| Compound | Space group | System | Theory | Remark | Result | experiment |
|---|---|---|---|---|---|---|
| HgLu2Rh | No. 123 | (110) slab | r2SCAN meta-GGA | - | surface energy per unit area 1.16 J/m² | - |
| rubidium hexabromouranate(V) | No. 148 | - | r²SCAN+rVV10 | - | average volume per atom 34.4 Å³ per atom | - |
| delta-strontium metasilicate | - | interstitial oxygen | r2SCAN meta-GGA | - | binding energy Eb of one inserted O atom -1.39 eV; ΔV on adding one O atom 9.9 Å3; net cell magnetic moment change ΔM for one added O atom 0.00 Bohr magnetons | - |
| AuIn3Mg6 | No. 123 | - | r2SCAN meta-GGA | - | elastic shear modulus 15 GPa; Young's modulus of elasticity 40 GPa | - |
| CdC4HO4N3·2H2O | No. 14 | - | r²SCAN+rVV10 | - | calculated E_gap 4.12 eV | - |
| 9R perovskite barium metasilicate | - | cobalt substituting for silicon | the study of a defect (r²SCAN, against HSE06's band edges) | - | ΔHf of the defect at EF = E_VBM + Eg/2 in its most favorable growth limit -2.57 eV | - |
| chalcopyrite BeSnAs2 | I-42d | - | r2SCAN meta-GGA | - | absolute CBM offset between spin channels 0.00 eV; splitting between the lowest and next conduction bands at the conduction band minimum 0.60 eV; smallest energy separation to the next band among states near the valence band maximum 0.00 eV; minimum eigenvalue of the hole effective-mass tensor 0.30 mₑ; effective hole mass mh* along the direction of largest mass 0.36 mₑ; splitting between the spin-up and spin-down valence band maxima 0.00 eV | - |
| ordered Mg0.5Cd0.5SnP2 | No. 82 | neutral missing cadmium atom | r²SCAN+rVV10 | unsure | total magnetic moment change ΔM upon vacancy formation 0.00 Bohr magnetons | - |
| Hf2O | No. 58 | (110) slab | r2SCAN meta-GGA | - | electron work function 3.50 eV | - |
| Nb2W3Mo2 | R-3m | (10-10) surface | r2SCAN meta-GGA | - | electron work function 4.01 eV | - |
| Hf2N3Na | No. 164 | - | r2SCAN meta-GGA | - | calculated E_gap 2.33 eV | - |
| CoAl7Ru8O32 | P-1 | - | r2SCAN meta-GGA | - | average volume per atom 9.8 Å³ per atom | - |
| lithium metasilicate | No. 36 | - | HSE06 hybrid DFT | - | calculated E_gap 7.17 eV | - |
| Mn3NiZr2 | No. 166 | (0001) slab, slab: large | RPBE | - | E_ads(H) from RPBE -0.68 eV; E_ads(N) from RPBE -1.92 eV; ΔE_H* − ΔE_N* (RPBE) 1.24 eV | - |
| B19 WIr | Pmma | - | r2SCAN meta-GGA | - | formation enthalpy -0.30 eV/atom | - |
| yttrium orthovanadate | No. 141 | - | HSE06 hybrid DFT | - | calculated E_gap 4.49 eV | band gap 3.5 eV |
| layered cesium antimony iodide | - | - | r²SCAN+rVV10 | - | crystal density 4.69 g cm⁻³; ΔE vs. competing phases -46 meV/atom; energy of cohesion 2.53 eV/atom | - |
| Bi3Nb12BO36 | Cm | start: r²SCAN | GW (G₀W₀@r²SCAN) | - | calculated E_gap 3.94 eV | - |
| K2P2Pd3 | No. 14 | (011) slab | r2SCAN meta-GGA | - | molecular H2S adsorption energy (DFT, r2SCAN) -0.64 eV | - |
| Al4LaSc | No. 166 | - | r²SCAN+rVV10 | - | formation enthalpy -0.48 eV/atom | - |
| AlCNSi | No. 156 | - | HSE06 hybrid DFT | - | net magnetization 0.00 μ_B/atom | - |
| NbNi6W | No. 25 | (100) slab | r2SCAN meta-GGA | on the WNi3 side of (100), S next to Ni and W, H to Ni | r²SCAN co-adsorption energy of adjacent H2S fragments -3.81 eV | - |
| Al15C8S8Sb | No. 1 | no spin | r²SCANh | - | average volume per atom 15.5 Å³ per atom | - |
| O6Sr5Y | No. 12 | (131) slab | r2SCAN meta-GGA | on (131), next to O and Sr | r²SCAN co-adsorption energy of adjacent H2 fragments 0.48 eV; r2SCAN transition-state energy for H2 dissociation 0.51 eV | - |